Calculated properties

- chlorine-covered 2×1 silicon (001) surface, band of the umbrella of GeH3 bonded to Ge (one mode per cell) at the reacting site after the step GeH4(g) + Cl* → GeH3* + HCl(g) (at a surface Ge atom next to Si), 2.4 nm² per periodic cell: rev-vdW-DF2 (remark: not checked against measurements; the product may have lower forms) IR intensity per cell with the field normal to the surface 64 km/mol
- SiO2(101) (α-cristobalite, 4.9 single silanols/nm²), band of the C-C stretch of CH bonded to two C and Ru (mixed with the skeletal bend at Ru bonded to five C and two O; the lower in wavenumber of 2 such; one mode per cell) at the reacting site after the step O-H* + RuCp2 → O-Ru(C5H5)* + CpH, 1.6 nm² per periodic cell: r2SCAN+rVV10 (remark: not checked against measurements; the product may have lower forms) IR intensity per cell with the field normal to the surface 5.2 km/mol